RhCo<sub>3</sub>Mg<sub>4</sub>Si<sub>2</sub> in Amm2, orthorhombic | MACE-MPA-0 (machine-learned potential) | cell volume per atom 15 A^3/atom
Hf6MnP2 in P-62m | DFT-PBEsol | cell volume per atom 17 A^3/atom
GaLuO<sub>3</sub> in R-3c, rhombohedral | DFT-HSE06 | cell volume per atom 11 A^3/atom
Zr<sub>2</sub>HfSiC<sub>4</sub> in P3m1, trigonal | DFT-r2SCAN | cell volume per atom 15 A^3/atom
Pd6Au2Ag in C2/m | DFT-r2SCAN | cell volume per atom 16 A^3/atom
MoIrAl in Imma | PET-OMat-S (machine-learned potential) | cell volume per atom 15 A^3/atom
HgCsBrI<sub>2</sub> in P2<sub>1</sub>/m, monoclinic | DFT-r2SCAN | cell volume per atom 47 A^3/atom
CrIr in P-6m2 | PET-OMat-S (machine-learned potential) | cell volume per atom 13 A^3/atom
Cu<sub>4</sub>Y in I4/mmm, tetragonal | DFT-PBEsol | cell volume per atom 15 A^3/atom
AlGaBAs<sub>2</sub>P in C2, monoclinic | DFT-HSE06 | cell volume per atom 19 A^3/atom
CoMn<sub>8</sub> in I4/mmm, tetragonal | DFT-PBEsol (remark: not the ground state; doubtful) | cell volume per atom 10 A^3/atom
Mg<sub>5</sub>STe<sub>4</sub> in I-4m2, tetragonal | DFT-HSE06 | cell volume per atom 31 A^3/atom
Ag<sub>3</sub>Y<sub>4</sub>Ca<sub>2</sub> in Amm2, orthorhombic | DFT-r2SCAN | cell volume per atom 28 A^3/atom
PdMgCa in Pnma, orthorhombic | DFT-PBEsol | cell volume per atom 22 A^3/atom
BaMg2PtAg in Fmm2 | DFT-HSE06 | cell volume per atom 25 A^3/atom
In<sub>3</sub>Rh<sub>3</sub>Nb<sub>3</sub>LiNa<sub>2</sub> in Imm2, orthorhombic | DFT-PBEsol | cell volume per atom 16 A^3/atom